First-principles data

Q: What does MACE-MPA-0 (machine-learned potential) give for VZrN₂ (R3̄m, #166)?
A: The volume is 10 Å^3/atom.

Task: estimate the DFT-PBE result for Si₇C (P3m1, #156).
Answer: volume 18 Å^3/atom

Task: estimate the WC result for HgAsSe₂ (R3̄m, #166).
Answer: volume 23 Å^3/atom

Task: estimate the GFN1-xTB (tight binding) result for SnSi₂ (P6/mmm, #191) (remark: doubtful: it relaxed to a cell whose proportions differ from the given one's by over 8%).
Answer: volume 17 Å^3/atom